Simulation summary

Formula  Space group  Case  Functional  Formation energy from the elements [eV/atom]
Hf1 S2 Se1 Te1 Zr1  No. 8  1:1 superlattice  r2SCAN+D3(BJ)  -1.57
K2PtSeS  Pmmm  1 + 1 superlattice  PET-MAD-S 1.6 (machine-learned potential)  -1.11